First-principles data

| compound | system | theory | remark | average QTAIM charge of surface H2O without cation coordination [e] | mean H2O–cation bond distance for surface H2O with 1 cation neighbour [Å] | average q_Bader of surface H2O bound to 1 cation [e] |
|---|---|---|---|---|---|---|
| a free-standing (201) film of 8 cation layers cut from antipolar orthorhombic (Pbca) HfO2 | indexed on a 10.0 × 5.2 × 5.0 Å cell, with 6 H2O taken up on each face per 74 Å² cell | r2SCAN+rVV10 | not checked against measurements | 0.01 | 2.23 | 0.01 |